Simulation summary

1. GeSiCSn in Pm, neutral interstitial Si, 24-site supercell: GGA-PBE density of states within about 0.4 eV of the Fermi level 0.248 states/eV per atom
2. TaZr3Si4 in Pm: r²SCAN density of states within about 0.4 eV of the Fermi level 0.338 states/eV per atom
3. CoNiSi4 in Pmmn: LAK (remark: doubtful) density of states within about 0.4 eV of the Fermi level 0.172 states/eV per atom
4. Ti4NbAl2C3 in R3m, vanadium replacing Ti (site 3 of 4), x_V = 25%: r²SCAN density of states within about 0.4 eV of the Fermi level 0.385 states/eV per atom